Computed values

H in the Mo Σ17 (530)[001] symmetric tilt GB (bcc), 1 solute atom per 0.87 nm² / DFT (PBEsol) (remark: only its sign in r2SCAN was checked against measurements) / Rice-Wang change in the work of separation per solute atom (negative if embrittling) (solute at its most stable site on either fracture surface) -0.53 eV